Calculated properties

r²SCAN run on Ti₂FeIr₂CuGa₂ (P4̄m2, #115) finished: bulk elastic modulus = 189 GPa